1. LaCuGa [P-6m2]: r2SCAN meta-GGA real part of the dielectric function at 633 nm -4.7, imaginary permittivity ε″ at 633 nm 14
2. NiTi6N3 [P2_1/m]: r2SCAN meta-GGA real part of the dielectric function at 633 nm 2.0, imaginary permittivity ε″ at 633 nm 20